* Ba2FeCu3Ga10 (Cm): PET-OMat-S (machine-learned potential) compression modulus 58 GPa
* intermetallic IrNi₅ (Cm): r²SCAN compression modulus 233 GPa